First-principles data

Calculations on galena (lead monosulfide) in Fm-3m, No. 225 with WC yield a computed minimum vertical band gap of 0.310 eV. Measurements on it find a smallest direct gap of 0.41 eV (rocksalt, 300 K).
With MACE-MPA-0 (machine-learned potential), we obtain for scandium orthoaluminate in C2/m, No. 12 (ε_biax = +1.6% in the (001) plane, all other strains zero) a strain energy Es of 6.962 meV per atom and a mean biaxial stress (tension positive) of 5.826 GPa.